DFT results

[RPBE] alpha-BiFeO₃, neutral Bi vacancy (V_Bi), 40-atom cell: theoretical HOMO-LUMO gap = 0.000 eV
[DFT (LDA)] ordered Cd₀.₅Hg₀.₅S in P4̄m2, Cd-site Zn (Zn_Cd), 1 in 8: theoretical HOMO-LUMO gap = 0.114 eV
[DFT (r2SCAN)] AsGaIn₂P₂ in P3m1, neutral P vacancy (V_P) (next to 3 Ga and 1 In), 24-atom cell: theoretical HOMO-LUMO gap = 0.000 eV
[PBE0] GaLu₃O₆ in R3̄, Ga-site Pb (Pb_Ga) (site 2 of 2), 1 in 4: theoretical HOMO-LUMO gap = 1.796 eV, total spin magnetic moment of the cell = 1 μB, largest local spin magnetic moment μ_spin = 0.175 μB
[DFT-PBEsol] In7P2As5 in R3m, neutral As-on-P antisite (site 2 of 2), 42-atom cell: theoretical HOMO-LUMO gap = 0.000 eV
[DFT (r2SCAN)] marcasite-type FeP2 in Pnnm, neutral P vacancy, 24-atom cell: theoretical HOMO-LUMO gap = 0.061 eV
[DFT (LDA)] ordered Si₀.₅Ge₀.₅ in R3m, neutral antisite Ge on the Si sublattice (Ge_Si) (next to 1 Ge and 3 Si), under +2.4% of biaxial strain in the (0001) plane ({111} on the underlying cubic axes), 32-atom cell: theoretical HOMO-LUMO gap = 0.000 eV
[mBJ] AlGaIn₂O₆ in P6̄m2, neutral native Ga interstitial (Gaᵢ), 30-atom cell: theoretical HOMO-LUMO gap = 0.000 eV